Calculated properties

[r2SCAN+rVV10] 413 MAX phase AlTi4N3(0001)/tetragonal InGaP2(100) [zincblende (110)] stack: shortest interfacial contact distance = 2.35 Å, interface dipole potential = 0.29 eV
[r2SCAN+rVV10] monoclinic NbSb2(20-1)/rhombohedral InGaZnO4(11-20) stack: shortest interfacial contact distance = 2.05 Å, interface dipole potential = 0.48 eV
[r2SCAN+rVV10] Fm-3m DyH2(111) on P63/mmc MoTe2(0001): shortest interfacial contact distance = 3.03 Å, interface dipole potential = -1.10 eV
[r2SCAN+rVV10] cubic LaMg(110)/rhombohedral BaTiO3(11-20) stack: shortest interfacial contact distance = 2.12 Å, interface dipole potential = -0.21 eV
[r2SCAN+rVV10] Pm-3m ZrRu(110) on P3121 Se(10-10): shortest interfacial contact distance = 2.36 Å, interface dipole potential = -0.49 eV
[r2SCAN+rVV10] Pm-3m YAg(110) on P42/mnm GeO2(110): shortest interfacial contact distance = 2.24 Å, interface dipole potential = -2.36 eV
[r2SCAN+rVV10] Pnma Ir2Si(010) on P63/mmc MoS2(0001): shortest interfacial contact distance = 2.27 Å, interface dipole potential = 0.27 eV
[r2SCAN+rVV10] C2/m Nb6C5(11-1) on P3121 Te(10-10): shortest interfacial contact distance = 2.74 Å, interface dipole potential = -0.89 eV